Ga4In2O9 in #12 by derived from HSE06, and from the study of doping limits (r2SCAN, against HSE06's band edges) -> energy difference between the n-type and p-type doping limits 4.24 eV
FeHf3Si3 in #12 by r2SCAN -> modulus of elasticity in shear 103 GPa, Young's modulus E 252 GPa